Mn<sub>2</sub>FeHf<sub>3</sub>Sb<sub>6</sub> (P-31m, trigonal) | LAK (remark: doubtful: it includes the strain energy of another functional's geometry) | enthalpy of mixing ΔH<sub>mix</sub> from the P-3m1 end members MnHfSb<sub>2</sub> and FeHfSb<sub>2</sub>: -40.56 meV atom⁻¹